First-principles data

At the r2SCAN+rVV10 level, the etch step (*Ge)(*Si)(*SiH)GeF + HF(g) + H2O(g) → (*Ge)(*SiH)GeF2 + *SiH + H2O(g) (HF breaking the Ge-Si back bond, with H2O as the proton's relay) on H-terminated Si0.5Ge0.5(100)-(2×1) with one H per dimer atom (Ge with F at 1.77 Å, Si at 2.40 and 2.47 Å and Ge at 2.44 Å in the initial state, 2.40 Å bond ruptured, 1.22 nm² per cell) (remark: its k-points omit Γ, so the gap may be too wide; one random arrangement of the alloy) shows a lowest unoccupied eigenvalue of the reacted slab, referenced to the vacuum level, with no gas-phase products present of -3.88 eV.